DFT results

crystal, symmetry, system, method, remark, result
SrGa4 (001) surface, I4/mmm, "terminated by half a plane of Sr, with Ga beneath", r²SCAN, -, outer atoms move out from slab middle (Sr) -0.28 Å
Ag2InAlSe4, I-4, -, r2SCAN+rVV10, -, formation energy -0.60 eV per atom
1:2 ordered perovskite barium magnesium niobate, -, antisite Nb on the Mg sublattice (Nb_Mg), HSE06, -, transition level above valence band (+3/+2) 3.67 eV; transition level below conduction band (+3/+2) 0.60 eV; transition level above valence band (+2/0) 3.80 eV; transition level below conduction band (+2/0) 0.47 eV
KMo3Te3 (11-20) surface, P63/m, "Te-terminated, with Te and Mo beneath", r2SCAN+rVV10, -, surface energy 0.34 J/m²
Y2MgCu2 (201) surface, P4/mbm, "Cu-terminated, with Y beneath", r²SCAN, -, tensile surface stress averaged over directions 0.5 N/m
cubic perovskite strontium titanate, -, "Sr interstitial (Sr_i), in the growth that favours it most", r2SCAN with HSE06 band edges, "further charges may be stable; The perfect crystal gains by a distortion that a defect or a carrier set off in another calculation, so it is probably unstable at 0 K, and these numbers are for the undistorted form", formation energy with Fermi level in mid gap 3.13 eV
wurtzite gallium nitride, -, As–B complex (As_N–B_Ga), HSE06, -, net spin moment (charge +2) 0 μB; net spin moment (charge +1) 1 μB; net spin moment (charge 0) 0 μB
Sc3SnB (110) surface, Pm-3m, "terminated by half a plane of Sc, with ScSnB beneath", r²SCAN, -, tensile surface stress averaged over directions 0.8 N/m
β-Ga2O3, C2/m, Ge on Ga's site next to S on O's site, HSE06, -, metastable transition level above valence band (+4/+3) 0.01 eV; metastable transition level below conduction band (+4/+3) 4.17 eV; metastable transition level above valence band (+3/+2) 1.69 eV; metastable transition level below conduction band (+3/+2) 2.50 eV; metastable transition level above valence band (+2/+1) 0.58 eV; metastable transition level below conduction band (+2/+1) 3.60 eV
η2-CuAl (010) surface, -, "CuAl-terminated, with CuAl beneath", r²SCAN, -, work function 4.74 eV
BiTaO4, Pnna, self-trapped hole, r²SCAN, -, trapping energy 0.42 eV; level above valence band 1.54 eV; distortion energy 1.12 eV; hopping barrier 0.07 eV
tantalum(V) nitride, Cmcm, "La substituting for Ta (La_Ta), site 8f at 0 0.13 0.56", HSE06, -, transition level above valence band (+4/0) 0.67 eV; transition level below conduction band (+4/0) 1.57 eV; transition level above valence band (0/-2) 1.44 eV; transition level below conduction band (0/-2) 0.80 eV